Computed values

- transition state of the gas-phase ligand exchange Ru(Me-amd)2(CO)2 + SiH2I2 → Ru(Me-amd)I(CO)2 + SiH2IN(C(CH3)(NCH3))(CH3), singlet path; Me-amd: N,N'-dimethylacetamidinate: ωB97X-D3(BJ) Ru-N distance (breaking bond) 2.16 angstrom, breaking-bond Ru-N MBO 0.34, Si-I distance (breaking bond) 2.76 angstrom, breaking-bond Si-I MBO 0.68, Ru···I separation in the nascent bond 3.41 angstrom, MBO of the forming Ru–I bond 0.17